1. SnFeLa₂O₆ [R3̄], point defect Y_La, 1 out of 6: HSE06 (remark: not the ground state) computed gap between the highest occupied and lowest unoccupied levels 2.697 eV, cell spin magnetic moment 12 μB, largest on-site spin moment 3.622 μB
2. SnCdK₂S₄ [C2], neutral point defect Kᵢ, periodic cell with 32 atoms: r2SCAN50 computed gap between the highest occupied and lowest unoccupied levels 3.024 eV, cell spin magnetic moment 1 μB, largest on-site spin moment 0.219 μB